TASK run on O vacancy decorated with NH near the interface of amorphous Al2O3 on amorphous InGaZnO4, 2.4 Å into the amorphous InGaZnO4 from interface 1 (remark: one site in one model; shallow levels aren't counted) finished: stable charge with the Fermi level at the VBM of amorphous InGaZnO4 = 2 e, stable charge with the Fermi level at the CBM of amorphous InGaZnO4 = 0.00 e
HISS run on oxygen vacancy with 2 neighboring O replaced by 2 N near the interface between amorphous SiO2 and amorphous InGaZnO4 (model 2), 0.5 Å into the amorphous InGaZnO4 from interface 1 (remark: one site in one model; shallow levels aren't counted) finished: stable charge with the Fermi level at the VBM of amorphous InGaZnO4 = 3 e, stable charge with the Fermi level at the CBM of amorphous InGaZnO4 = 0.00 e